transition-state theory on optB88-vdW//r2SCAN+rVV10 (no better than guessing on published processes) gives the initial uptake of bis(cyclopentadienyl)cobalt after the inhibitor aniline (100 Pa; a layer with a one-molecule gap in each cell wherever it stays) on Cu(111) (bare) versus SiOCH, represented by methylated amorphous SiO<sub>2</sub> with 2.8 Si–CH<sub>3</sub> and 1.4 OH per nm² (precursor supplied at 10 Pa) (remark: r2SCAN+rVV10 missed its lab check on sticking probabilities; first steps on ideal surfaces, not a film's selectivity; one patch of a glass that a learned potential made; the slab may have a lower form; this approach missed its lab check on selectivity; uptake on Cu(111) is rough; uptake on SiOCH is rough) a log10 of the uptake rate on Cu(111) over that on SiOCH (150 °C) of 6.9, a log10 of the uptake rate on Cu(111) over that on SiOCH (250 °C) of 4.5 and a log10 of the uptake rate on Cu(111) over that on SiOCH (350 °C) of 3.0.